compound  symmetry  theory  result
KGdMnTe3  Cmcm  r²SCAN+rVV10  energy above hull 4 meV/atom; cohesive energy 3.98 eV/atom; density 5.27 g/cm³; formation energy with spin-orbit coupling -1.271 eV/atom
C4H9CuNO3  P21/c  r²SCAN+rVV10  gap slope with pressure -6.9 meV/GPa; calculated gap slope with log volume 0.12 eV; calculated least direct gap slope with log volume 0.10 eV; log moment slope with log volume 0.05; hydrostatic bulk modulus 18.1 GPa
Mg3Ni2CuIn3  P-62m  r2SCAN  colour CIELAB (L*) 81; colour CIELAB (a*) 0.00; colour CIELAB (b*) -3; colour CIELAB (C*) 3
Ba2NiAs2  C2/m  r²SCAN+rVV10  shear modulus 28.9 GPa; Young's modulus 73.0 GPa; Poisson ratio 0.26; density 5.91 g/cm³; hydrostatic bulk modulus 50.9 GPa; universal anisotropy index 0.18
Tl5BiF8  R-3m  r2SCAN  nearest neighbours (Bi–F) 2.28 Å; nearest neighbours (Tl–F) 2.42 Å
La2OSeF2  P63/m  r2SCAN  electrons per atom (filled shells, Se 4p) 4.7; band centre from the valence band top (filled shells, Se 4p) -0.90 eV; electrons per atom (filled shells, F 2p) 5.5; band centre from the valence band top (filled shells, F 2p) -5.06 eV
BaCeAgS3  Cmcm  r²SCAN+rVV10  net moment 0.00 μB per atom
HfNbFe2  P4/mmm  r2SCAN  sizes of spin moments (with spin-orbit coupling, Fe) 1.55 μB